* Sc₄AgNi₂Cd (R-3m, no. 166), in the unit cell of Sc₄AgNi₂Zn: r²SCAN average nearest-neighbor distance ⟨dNN⟩ 2.797 Å, mean bond length between the Cd site and its 8 nearest neighbours 2.852 Å
* SrPdPb3 (I4mm), on the lattice of SrPdSn3: r²SCAN average nearest-neighbor distance ⟨dNN⟩ 2.811 Å, mean distance between the Pb site and its first-shell neighbors 2.659 Å
* tetradymite-type Bi₂Te₂Se (R-3m, no. 166), uniaxial strain ∥ [11-20]: +4.5%, transverse dimensions constant: HSE06+D3 average nearest-neighbor distance ⟨dNN⟩ 3.045 Å, minimum first-shell coordination distance d_min of Se 3.092 Å, maximum distance from Se to its first-shell neighbors 3.129 Å
* Hg₆S₅Se (C222, no. 21), in the unit cell of Cd₆S₅Se: r²SCAN average nearest-neighbor distance ⟨dNN⟩ 2.551 Å, mean bond length between the Hg site and its 4 nearest neighbours 2.564 Å
* In₂CoNiSn₂ (R3m, no. 160), +1.6% biaxial strain in (11-20), no Poisson relaxation: r²SCAN average nearest-neighbor distance ⟨dNN⟩ 2.679 Å, minimum first-shell coordination distance d_min of Ni 2.691 Å, maximum distance from Ni to its first-shell neighbors 2.737 Å
* Cd4S3Se (Pm), +4.5% shear strain between [100] and [001]: HSE average nearest-neighbor distance ⟨dNN⟩ 2.562 Å, minimum first-shell coordination distance d_min of Se 2.634 Å, maximum distance from Se to its first-shell neighbors 2.661 Å
* Y2Si2O7 (P21/m), +2% biaxial strain in the (001) plane, other dimensions held: r²SCAN average nearest-neighbor distance ⟨dNN⟩ 1.733 Å, minimum first-shell coordination distance d_min of O 1.616 Å, maximum distance from O to its first-shell neighbors 1.682 Å
* GaAlNBi (Pmn2₁, no. 31), in the unit cell of GaAlNSb: r²SCAN+D3(BJ) average nearest-neighbor distance ⟨dNN⟩ 2.093 Å, mean bond length between the Bi site and its 3 nearest neighbours 2.745 Å
* Co₄Ni₃Ga (I4/mmm, no. 139), in the unit cell of Pt₄Ni₃Ga: GGA-PBEsol average nearest-neighbor distance ⟨dNN⟩ 2.586 Å, mean bond length between the Co site and its 12 nearest neighbours 2.655 Å
* Nb₄In₃ (I4/mmm, no. 139), in the unit cell of Nb₄Al₃: r²SCAN average nearest-neighbor distance ⟨dNN⟩ 2.770 Å, mean bond length between the In site and its 10 nearest neighbours 2.889 Å
* Ti₄C₃Sn (R-3m, no. 166), in the unit cell of Ti₄C₃Bi: r²SCAN average nearest-neighbor distance ⟨dNN⟩ 2.248 Å, mean bond length between the Sn site and its 12 nearest neighbours 3.110 Å
* SrRh₄P₃ (P4/mmm, no. 123), +1.2% [110]/[001] shear strain: r²SCAN average nearest-neighbor distance ⟨dNN⟩ 2.438 Å, minimum first-shell coordination distance d_min of P 2.314 Å, maximum distance from P to its first-shell neighbors 2.422 Å
* monoclinic WP₂, +1.12% [010]/[100] shear strain: r²SCAN average nearest-neighbor distance ⟨dNN⟩ 2.380 Å, minimum first-shell coordination distance d_min of P 2.183 Å, maximum distance from P to its first-shell neighbors 2.759 Å
* Cu₃VO₄ (P-3m1, no. 164), in the unit cell of Cu₃PO₄: r²SCAN+D3(BJ) average nearest-neighbor distance ⟨dNN⟩ 1.787 Å, mean bond length between the V site and its 4 nearest neighbours 1.727 Å
* PbSbAsO₆ (P312, no. 149), in the unit cell of BaSbAsO₆: r²SCAN average nearest-neighbor distance ⟨dNN⟩ 1.968 Å, mean bond length between the Pb site and its 6 nearest neighbours 2.673 Å
* Ta₆FeAl₂ (P-62m, no. 189), in the unit cell of Zr₆FeAl₂: r²SCAN average nearest-neighbor distance ⟨dNN⟩ 2.784 Å, mean distance between the Ta site and its first-shell neighbors 3.070 Å